a-InGaZnO4 (cooling rate 3 K/ps), O atom (bonded to 3 In and 1 Zn; 2.91 Å from the defect) at interstitial H (charge -1; as H on metal; nearest metals In at 1.9 Å, Zn at 1.9 Å, Zn at 2.5 Å, In at 3.2 Å and In at 3.3 Å) / r2SCAN meta-GGA (remark: such values missed their lab check; a learned potential made the glass; usually not the lowest form at this charge; includes a lasting rearrangement of the glass; the sign means little, as η is near 1) / nuclear quadrupole coupling constant C_Q of ¹⁷O 2.35 MHz / EFG tensor asymmetry 0.99